{"compound": "amorphous InGaZnO4 (cooled at 3 K/ps)", "system": "O atom (bonded to 1 In and 3 Zn; 3.21 Å from the defect) at an O vacancy holding two H (charge +2; as one H on metal and a hydroxyl; the missing O was bonded to 3 In and 1 Zn; nearest metals In at 2.1 Å, In at 2.1 Å, In at 2.6 Å, Zn at 2.7 Å and Ga at 3.2 Å)", "method": "r2SCAN", "remark": "such values missed their lab check; a learned potential made the glass", "¹⁷O quadrupole coupling constant (C_Q) [MHz]": -3.01, "quadrupolar asymmetry parameter η_Q": 0.39}
{"compound": "amorphous Ga2O3", "system": "O atom (bonded to 3 Ga at 1.88 to 2.06 Å), defect-free, quenched sample 1", "method": "r2SCAN with semicore states", "remark": "such values missed their lab check; a learned potential made the glass", "¹⁷O quadrupole coupling constant (C_Q) [MHz]": 5.13}
{"compound": "amorphous indium gallium oxide with an atomic In:Ga ratio of 2:1", "system": "O atom (bonded to 3 In and 1 Ga; 2.69 Å from the defect) at an O vacancy (charge +2; the missing O was bonded to 1 In and 2 Ga; nearest metals Ga at 2.3 Å, Ga at 2.4 Å, In at 2.4 Å, Ga at 3.1 Å and Ga at 3.1 Å)", "method": "LAK on r2SCAN geometries", "remark": "such values missed their lab check; a learned potential made the glass; the structure isn't a minimum in HSE06; includes a lasting rearrangement of the glass; the sign means little, as η is near 1", "¹⁷O quadrupole coupling constant (C_Q) [MHz]": -2.99}
{"compound": "amorphous In-Ga-Zn oxide (In:Ga:Zn = 2:2:1)", "system": "O atom (bonded to 2 In and 1 Ga at 1.80 to 2.12 Å) (the higher in coupling of 2 such), defect-free, quenched sample 2", "method": "r2SCAN", "remark": "such values missed their lab check; a learned potential made the glass", "¹⁷O quadrupole coupling constant (C_Q) [MHz]": 4.32, "quadrupolar asymmetry parameter η_Q": 0.70}